Simulation summary

Task: estimate the RPBE//rev-vdW-DF2 result for the (CH3)3CN* adlayer on hexagonal MoSi2(10-11) (Si termination) (surface cell area 1.78 nm²) (remark: not checked against measurements; the surface itself rearranges).
Answer: integral formation energy per adsorbate at 5.6 nm⁻² coverage, vs. CH4(g), NH3(g) and H2(g) 6.32 eV

Q: What does RPBE//rev-vdW-DF2 give for N adatom layer on the (111) face of copper (surface cell area 0.9 nm²) (remark: the surface itself rearranges; at best metastable in rev-vdW-DF2; may be far too high, as forms that rebuild the surface were set aside)?
A: The average formation energy per adsorbate at a coverage of 8.9 nm⁻², relative to gas-phase N2 is 1.67 eV and the average formation energy per adsorbate at a coverage of 11.1 nm⁻², relative to gas-phase N2 is 1.93 eV.

Q: What does optB88-vdW//rev-vdW-DF2 give for Al/Sc-terminated Al3Sc(111) bearing a Cp adlayer (surface cell area 2.03 nm²) (remark: not checked against measurements)?
A: The integral formation energy per adsorbate at 0.5 nm⁻², CH4(g)/H2(g) references is 4.32 eV, the integral formation energy per adsorbate at 1.0 nm⁻², CH4(g)/H2(g) references is 4.35 eV, the integral formation energy per adsorbate at 1.5 nm⁻², CH4(g)/H2(g) references is 4.39 eV, the integral formation energy per adsorbate at 2.0 nm⁻², CH4(g)/H2(g) references is 4.43 eV and the integral formation energy per adsorbate at 2.5 nm⁻², CH4(g)/H2(g) references is 4.49 eV.

Task: estimate the RPBE//rev-vdW-DF2 result for an adlayer of iPr-amd on Co(0001) (1.33 nm² cell, iPr-amd: N,N'-diisopropylacetamidinate) (remark: not checked against measurements; at best metastable in rev-vdW-DF2; a forced packing, past saturation; the program warned about an electronic state).
Answer: integral formation energy per adsorbate at 3.0 nm⁻² coverage, vs. CH4(g), NH3(g) and H2(g) 12.31 eV

Task: estimate the optB88-vdW//rev-vdW-DF2 result for tungsten adatom layer on the silicon-terminated (112) surface of the tetragonal polymorph of WSi2 (surface cell area 1.24 nm²) (remark: not checked against measurements; the surface itself rearranges; at best metastable in rev-vdW-DF2; lies above a mixture of thinner and denser layers in rev-vdW-DF2).
Answer: mean formation energy per adsorbate under W-rich conditions (μ_W of the bulk solid) at 6.4 nm⁻² 1.07 eV

Q: What does optB88-vdW//rev-vdW-DF2 give for an adlayer of PtCp on Si-terminated PtSi(011) (axes b < a < c) (surface cell area 1.58 nm²) (remark: not checked against measurements)?
A: The average formation energy per adsorbate at a coverage of 0.6 nm⁻², relative to bulk Pt and gas-phase CH4 and H2 is 5.12 eV, the average formation energy per adsorbate at a coverage of 1.9 nm⁻², relative to bulk Pt and gas-phase CH4 and H2 is 4.95 eV, the average formation energy per adsorbate at a coverage of 2.5 nm⁻², relative to bulk Pt and gas-phase CH4 and H2 is 5.02 eV, the average formation energy per adsorbate at a coverage of 3.2 nm⁻², relative to bulk Pt and gas-phase CH4 and H2 is 5.06 eV and the average formation energy per adsorbate at a coverage of 5.1 nm⁻², relative to bulk Pt and gas-phase CH4 and H2 is 5.49 eV.

Q: What does optB88-vdW//rev-vdW-DF2 give for OH adlayer on the Al/Ir-terminated IrAl(110) surface (surface cell area 1.02 nm²) (remark: not checked against measurements; the surface itself rearranges)?
A: The integral formation energy per adsorbate at 11.7 nm⁻², H2O(g)/H2(g) references is -0.79 eV, the integral formation energy per adsorbate at 13.7 nm⁻², H2O(g)/H2(g) references is -0.77 eV and the integral formation energy per adsorbate at 15.6 nm⁻², H2O(g)/H2(g) references is -0.71 eV.

Task: estimate the optB88-vdW//rev-vdW-DF2 result for CH adlayer on Si-terminated RhSi(011), MnP structure type, axes chosen so that b < a < c (surface cell area 1.58 nm²) (remark: not checked against measurements; the surface itself rearranges).
Answer: integral formation energy per adsorbate at 12.0 nm⁻², CH4(g)/H2(g) references 2.05 eV and integral formation energy per adsorbate at 12.6 nm⁻², CH4(g)/H2(g) references 2.17 eV

Q: What does rev-vdW-DF2 give for an adlayer of acac on Mo(111) (1.55 nm² cell, acac: acetylacetonate) (remark: not checked against measurements; lies above a mixture of thinner and denser layers in rev-vdW-DF2)?
A: The integral formation energy per adsorbate at 1.3 nm⁻² coverage, vs. CH4(g), H2O(g) and H2(g) is 2.26 eV.

Q: What does RPBE//rev-vdW-DF2 give for B adatom layer on the (10-15) face of ruthenium (surface cell area 1.35 nm²) (remark: the surface itself rearranges; may be far too high, as forms that rebuild the surface were set aside)?
A: The integral formation energy per adsorbate at 17.7 nm⁻², BH3(g)/H2(g) references is -1.26 eV and the integral formation energy per adsorbate at 20.7 nm⁻², BH3(g)/H2(g) references is -1.19 eV.

Task: estimate the optB88-vdW//rev-vdW-DF2 result for OH on CsCl-type RuSi(110) with mixed Ru/Si termination (surface cell area 0.97 nm²) (remark: not checked against measurements).
Answer: integral formation energy per adsorbate at 1.0 nm⁻², H2O(g)/H2(g) references -0.59 eV, integral formation energy per adsorbate at 4.1 nm⁻², H2O(g)/H2(g) references -0.63 eV, integral formation energy per adsorbate at 6.2 nm⁻², H2O(g)/H2(g) references -0.61 eV, integral formation energy per adsorbate at 8.2 nm⁻², H2O(g)/H2(g) references -0.60 eV and integral formation energy per adsorbate at 10.3 nm⁻², H2O(g)/H2(g) references -0.53 eV

Task: estimate the RPBE//rev-vdW-DF2 result for an adlayer of SiF on Si-terminated TaSi2(10-12) (1.53 nm² cell) (remark: not checked against measurements; the surface itself rearranges; at best metastable in rev-vdW-DF2).
Answer: integral formation energy per adsorbate at 12.4 nm⁻² coverage, vs. HF(g), SiH4(g) and H2(g) -0.69 eV

Q: What does optB88-vdW//rev-vdW-DF2 give for an adlayer of N(CH3)2 on Si-terminated IrSi(011) (axes b < a < c) (1.57 nm² cell) (remark: not checked against measurements)?
A: The integral formation energy per adsorbate at 4.4 nm⁻² coverage, vs. CH4(g), NH3(g) and H2(g) is 0.71 eV and the integral formation energy per adsorbate at 5.1 nm⁻² coverage, vs. CH4(g), NH3(g) and H2(g) is 0.79 eV.

Q: What does optB88-vdW//rev-vdW-DF2 give for an adlayer of RhCp on Rh(211) (surface cell area 1.07 nm²) (remark: not checked against measurements; at best metastable in rev-vdW-DF2; a forced packing, past saturation)?
A: The average formation energy per adsorbate at a coverage of 4.7 nm⁻², relative to bulk Rh and gas-phase CH4 and H2 is 5.38 eV.

Q: What does RPBE//rev-vdW-DF2 give for an adlayer of dmap on Si-terminated NiSi2(111) (1.15 nm² cell, dmap: 1-dimethylamino-2-propoxide) (remark: not checked against measurements; the surface itself rearranges; a forced packing, past saturation)?
A: The mean energy of formation per adspecies at a surface density of 6.1 nm⁻², relative to CH4, H2O, NH3 and H2 gases is 8.06 eV.

Task: estimate the RPBE//rev-vdW-DF2 result for nitrogen adatom layer on the NiAl(110) surface exposing both aluminum and nickel (surface cell area 0.94 nm²) (remark: not checked against measurements; the surface itself rearranges; at best metastable in rev-vdW-DF2; may be far too high, as forms that rebuild the surface were set aside).
Answer: average formation energy per adsorbate at a coverage of 14.9 nm⁻², relative to gas-phase N2 0.64 eV

Q: What does RPBE//rev-vdW-DF2 give for an atomic fluorine overlayer on the Si/Ti-terminated (131) surface of C54-phase TiSi2 (a < b < c setting) (surface cell area 1.11 nm²) (remark: not checked against measurements)?
A: The average formation energy per adsorbate at a coverage of 0.9 nm⁻², relative to gas-phase F2 is -4.47 eV, the average formation energy per adsorbate at a coverage of 3.6 nm⁻², relative to gas-phase F2 is -4.15 eV, the average formation energy per adsorbate at a coverage of 5.4 nm⁻², relative to gas-phase F2 is -3.92 eV, the average formation energy per adsorbate at a coverage of 7.2 nm⁻², relative to gas-phase F2 is -3.79 eV, the average formation energy per adsorbate at a coverage of 9.0 nm⁻², relative to gas-phase F2 is -3.73 eV and the average formation energy per adsorbate at a coverage of 10.9 nm⁻², relative to gas-phase F2 is -3.66 eV.

Task: estimate the rev-vdW-DF2 result for an adlayer of CH3CH(CH3)O on Al-terminated γ-TiAl(110) (1.37 nm² cell) (remark: not checked against measurements; the surface itself rearranges; at best metastable in rev-vdW-DF2; may be far too high, as forms that rebuild the surface were set aside).
Answer: integral formation energy per adsorbate at 8.8 nm⁻² coverage, vs. CH4(g), H2O(g) and H2(g) 2.98 eV

Task: estimate the r2SCAN+rVV10//rev-vdW-DF2 result for Me-amd/CoSi(100) (Co/Si-terminated) (1.56 nm² cell, Me-amd: N,N'-dimethylacetamidinate) (remark: not checked against measurements; a forced packing, past saturation; the slab's lower magnetic state isn't used).
Answer: integral formation energy per adsorbate at 5.1 nm⁻² coverage, vs. CH4(g), NH3(g) and H2(g) 4.92 eV

Q: What does rev-vdW-DF2 give for an overlayer of CH on Si-terminated NbSi2(10-12) (surface cell area 1.53 nm²) (remark: not checked against measurements)?
A: The integral formation energy per adsorbate at 0.7 nm⁻², CH4(g)/H2(g) references is 0.73 eV, the integral formation energy per adsorbate at 2.0 nm⁻², CH4(g)/H2(g) references is 0.76 eV, the integral formation energy per adsorbate at 3.9 nm⁻², CH4(g)/H2(g) references is 0.95 eV and the integral formation energy per adsorbate at 5.9 nm⁻², CH4(g)/H2(g) references is 1.05 eV.

Q: What does r2SCAN+rVV10//rev-vdW-DF2 give for adsorbed layer of P atoms on Si-terminated CoSi2(111) (surface cell area 1.12 nm²) (remark: not checked against measurements)?
A: The integral formation energy per adsorbate at 0.9 nm⁻², PH3(g)/H2(g) references is -0.61 eV, the integral formation energy per adsorbate at 2.7 nm⁻², PH3(g)/H2(g) references is -0.83 eV, the integral formation energy per adsorbate at 5.4 nm⁻², PH3(g)/H2(g) references is -0.76 eV, the integral formation energy per adsorbate at 8.1 nm⁻², PH3(g)/H2(g) references is -0.73 eV, the integral formation energy per adsorbate at 10.8 nm⁻², PH3(g)/H2(g) references is -0.65 eV and the integral formation energy per adsorbate at 13.5 nm⁻², PH3(g)/H2(g) references is -0.56 eV.

Task: estimate the r2SCAN+rVV10//rev-vdW-DF2 result for an adlayer of atomic H on Al-terminated θ-CuAl2(001) (1.46 nm² cell) (remark: not checked against measurements; the surface itself rearranges).
Answer: average formation energy per adsorbate at a coverage of 13.7 nm⁻², relative to gas-phase H2 -0.11 eV, average formation energy per adsorbate at a coverage of 16.4 nm⁻², relative to gas-phase H2 -0.10 eV and average formation energy per adsorbate at a coverage of 24.0 nm⁻², relative to gas-phase H2 -0.06 eV

Task: estimate the r2SCAN+rVV10//rev-vdW-DF2 result for an adlayer of NH2 on Ir(211) (1.09 nm² cell) (remark: the surface itself rearranges; at best metastable in rev-vdW-DF2).
Answer: integral formation energy per adsorbate at 17.4 nm⁻², NH3(g)/H2(g) references 0.33 eV

Q: What does r2SCAN+rVV10//rev-vdW-DF2 give for an adlayer of Me-amd on Sc/Si-terminated ScSi(010) (axes c < a < b) (1.16 nm² cell, Me-amd: N,N'-dimethylacetamidinate) (remark: not checked against measurements; a forced packing, past saturation)?
A: The integral formation energy per adsorbate at 4.3 nm⁻² coverage, vs. CH4(g), NH3(g) and H2(g) is 3.35 eV.